First-principles data

HfSnS<sub>4</sub> (hafnium tin sulfide) (space group #12) / r2SCAN+rVV10 / hole effective mass at 10° from the normal to the bc plane: 0.35 m0 / hole effective mass along b: 2.6 m0 / effective mass of holes at 10° to the c-axis: 4.4 m0
intermetallic CoPd<sub>4</sub>Cu (space group #123) / r2SCAN / V/N: 13.8 Å³ per atom